Q: What does DFT (r2SCAN) give for NbRh (space group Pmma) (r2SCAN structure, axes b < c < a)?
A: The ballistic-limit conductance per cross-sectional area, current crossing the (111) plane is 1.03 ×10¹⁵ S/m².

Task: estimate the DFT (r2SCAN) result for Mg2Au (space group Pnma) (r2SCAN structure, axes b < a < c).
Answer: ballistic-limit conductance per cross-sectional area, current crossing the (001) plane 0.711 ×10¹⁵ S/m², ballistic-limit conductance per cross-sectional area, current crossing the (100) plane 0.656 ×10¹⁵ S/m², ballistic-limit conductance per cross-sectional area, current crossing the (010) plane 0.693 ×10¹⁵ S/m², ballistic-limit conductance per cross-sectional area, current crossing the (110) plane 0.713 ×10¹⁵ S/m², ballistic-limit conductance per cross-sectional area, current crossing the (101) plane 0.652 ×10¹⁵ S/m² and ballistic-limit conductance per cross-sectional area, current crossing the (011) plane 0.715 ×10¹⁵ S/m²

Q: What does DFT (r2SCAN) give for LaRuSi (space group P4/nmm) (r2SCAN structure)?
A: The ballistic-limit conductance per cross-sectional area, current crossing the (001) plane is 0.522 ×10¹⁵ S/m², the ballistic-limit conductance per cross-sectional area, current crossing the (100) plane is 0.426 ×10¹⁵ S/m², the ballistic-limit conductance per cross-sectional area, current crossing the (110) plane is 0.436 ×10¹⁵ S/m², the ballistic-limit conductance per cross-sectional area, current crossing the (101) plane is 0.490 ×10¹⁵ S/m² and the ballistic-limit conductance per cross-sectional area, current crossing the (111) plane is 0.468 ×10¹⁵ S/m².

Q: What does LAK give for CsCl-type BePd (r2SCAN structure) (remark: the lattice has imaginary phonons at 295 K in one or more functionals)?
A: The ballistic-limit conductance per cross-sectional area, current crossing the (001) plane is 0.934 ×10¹⁵ S/m², the ballistic-limit conductance per cross-sectional area, current crossing the (110) plane is 0.920 ×10¹⁵ S/m² and the ballistic-limit conductance per cross-sectional area, current crossing the (111) plane is 0.954 ×10¹⁵ S/m².